Calculated properties

1. F interstitial at the asymmetric 70° (10 -6 -4 1)/(8 -6 -2 -9) grain boundary in hcp Ru, site ranked 2 of 79 from the most stable by a learned potential, 0.99 solute atoms per nm²: LAK + Landauer transport (remark: the same calculation in r2SCAN missed its lab check on pure metals' clean boundaries) solute-induced increase in specific grain boundary resistance 0.153 fΩ m², resistance-area product 0.918 fΩ m², average electron reflection coefficient, incident from the (10 -6 -4 1) grain 56.6 %, average electron reflection coefficient, incident from the (8 -6 -2 -9) grain 61.8 %, conductance per area from the Landauer formula 0.6449 ×10¹⁵ S/m²
2. sulfur at a Σ5 (001) twist grain boundary in face-centered cubic copper, substituting for Cu, 1.56 solute atoms per nm²: r²SCAN + Landauer transport (remark: this method missed its lab check on pure metals' clean boundaries; the solute changed the boundary's structure; may not be converged) solute-induced increase in specific grain boundary resistance 0.213 fΩ m², resistance-area product 0.371 fΩ m², electron reflection coefficient R (mean) 29.1 %, conductance per area from the Landauer formula 0.7846 ×10¹⁵ S/m²
3. S at the Σ3 (110) twist grain boundary in bcc Mo, substituting for Mo, 1.19 solute atoms per nm²: r²SCAN + Landauer transport (remark: this method missed its lab check on pure metals' clean boundaries; may not be converged) solute-induced increase in specific grain boundary resistance 0.191 fΩ m², resistance-area product 0.951 fΩ m², electron reflection coefficient R (mean) 52.4 %, conductance per area from the Landauer formula 0.5506 ×10¹⁵ S/m²